Simulation summary

When BiSbO4 [P-4m2] is calculated with PBE, the electronic density of states near the Fermi level (within about 0.2 eV) is 0.262 states/eV per atom.